Simulation summary

At the r2SCAN ΔSCF level, nitrogen-site carbon (C_N) in beta-trisilicon tetranitride (charge +1, on the N site with 3 Si at 1.73 Å, atom: N with 1 C at 1.73 Å and 3 Si at 1.89 Å, 1.7 Å from the defect) (remark: such values missed their lab check) shows a N 1s core-level shift relative to the same site in the perfect crystal of 2.59 eV, a N 1s core-level shift with respect to the site-averaged pristine bulk value of 2.29 eV, an initial-state term of ΔEB(N 1s) (defective minus perfect crystal, same site) of 3.25 eV and a final-state relaxation contribution to the N 1s BE shift from the perfect-lattice value at the same site of -0.66 eV. At the HSE06 + Boltzmann transport with a constant mean free path level, BaAlGeF (P4/nmm) (structure optimized with r2SCAN) (remark: not checked against measurements; it may really have a gap in this method) shows a Δρ⊥/ρ0 (orbital, averaged over three axes, Bλ = 100 T·nm) of 7.5 %, a Δρ⊥/ρ0 (orbital, averaged over three axes, Bλ = 1000 T·nm) of 220 %, an orbital Δρ/ρ (B ∥ I, three-axis average, Bℓ = 100 T nm) of 4.8 % and an orbital Δρ/ρ (B ∥ I, three-axis average, Bℓ = 1000 T nm) of 34 %. At the transition-state theory on r2SCAN+rVV10 level, trichloro(cyclopentadienyl)hafnium adsorbed on a full inhibitor layer of bis(dimethylamino)dimethylsilane (bound by SiMe2(NMe2)2 → SiC4H12N* + C2H6N*; 1.3 per nm²), less one molecule per cell, on bare W(110) slab (supercell area 1.48 nm², p_gas = 10 Pa) (remark: not checked against measurements; the inhibitors move aside, over an unknown barrier; with estimated vibrations) shows a log10(equilibrium coverage) of the molecularly adsorbed species at 250 °C, as a fraction of sites and with reactions neglected of 0.0. At the RPBE//rev-vdW-DF2 level, the reaction Al(CH3)I2* → Al(CH3)I* + I* on Mo(111) shows an energy barrier for the surface reaction from the adsorbed initial state of 0.05 eV and a transition-state energy relative to the gas-phase reactant of -2.74 eV. According to RPBE//rev-vdW-DF2, H2 adsorbed on Ru(0001) precovered with 1.3 dmpd per nm² (1.59 nm² cell, dmpd: 2,4-dimethylpentadienyl) (remark: the same calculation in rev-vdW-DF2 missed its lab check on clean surfaces; it may split as it lands; the clean surface's cell may differ in width) has a weakening of adsorption relative to the clean surface (positive if weaker) of -0.02 eV. According to LAK on r2SCAN geometries, a Zn atom (bonded to 4 O; 3.39 Å from the defect) at interstitial H (charge -1; as H on metal; nearest metals Zn at 1.5 Å, In at 2.2 Å, Zn at 2.5 Å, In at 2.6 Å and Zn at 2.8 Å) in a-InZnO (In:Zn = 1:2) (remark: such values missed their lab check; a learned potential made the glass; usually not the lowest form at this charge; includes a lasting rearrangement of the glass) has a ⁶⁷Zn C_Q of -16.6 MHz. At the r2SCAN on r2SCAN+rVV10 geometries level, the reaction Si-O + HF → Si-F + H-O of one molecule with one Si-O bond in borophosphosilicate glass with three B and two P to 14 Si (modelled as Si28B6P4O75) (at one 1.6 Å bond picked for a low transition state, with the attacked Si bonded to 4 O, and the leaving O to 2 Si at an angle of 138° to the bond) (remark: barely checked against measurements; the glass is a bond-switching model; probably about 0.2 eV too low, to judge by coupled cluster on molecules; the highest of 2 saddles) shows an ETS (vs. free gas + empty glass) of 0.63 eV and a reaction barrier measured from the molecule's most stable state beside the bond of 0.89 eV. At the r2SCAN-D4//PBE0-D3(BJ) level, the gas-phase reaction ZrCl3(NEtMe) → ZrCl3(NHMe) + C2H4 (remark: not checked against measurements) shows a one-step enthalpic barrier at 298 K of 286.5 kJ/mol. According to HSE06 on r2SCAN geometries, an O atom (neighbours Ga at 1.81 Å (which has 3 O), Ga at 1.87 Å (4 O), In at 2.25 Å (5 O); 2.86 Å from the defect) at an O vacancy (charge +1; the missing O was bonded to 2 Ga and 1 Zn; nearest metals Ga at 1.8 Å, Ga at 1.8 Å, Zn at 2.7 Å, Ga at 3.5 Å and Zn at 3.5 Å) in amorphous phase of In-Ga-Zn-O with 2:3:1 cation stoichiometry (remark: not checked against measurements; a learned potential made the glass; this form is never the stable one in HSE06) has a ¹⁷O isotropic hfcc of -20.3 MHz, a principal ¹⁷O hyperfine coupling constant of smallest magnitude of -7.0 MHz, a principal value of A(¹⁷O) with the second-largest magnitude of -7.4 MHz and a largest-magnitude ¹⁷O A-tensor principal component of -46.5 MHz. At the r2SCAN+rVV10 level, a 4-atom Mo cluster on α-cristobalite SiO2(101) with 2.4 OSiMe3 and 2.4 OH per nm² (lowest flat-lying form) (remark: may include a change of the surface itself; an atom lies within the surface; the flat form may be barely stable, or a saddle; the flat form isn't level) shows a minimum Mo–Mo distance within the cluster of 2.24 Å, a shortest adsorbate–H(surface) distance of 1.98 Å, a net Bader charge of the cluster of 1.00 e, a cluster net spin magnetic moment from Hirshfeld analysis of 0.0 μB and an adhesion energy of the cluster to the support, without cluster relaxation energy (positive = attractive) of 1.66 eV. At the rev-vdW-DF2 level, the reaction Ti(NH2)CpCl2* → TiCpCl2* + NH2* on N/Ti-terminated TiN(100) (remark: this method missed its lab check) shows an energy barrier for the surface reaction from the adsorbed initial state of 0.78 eV. At the r²SCAN level, the Hf vacancy on Al-terminated D022 Al3Hf(112) (most stable rearrangement of the surface atoms found with 1×1 periodicity) (remark: not checked against measurements) shows an effective formation energy (stoichiometric bulk reference, 300 °C) of 0.27 eV.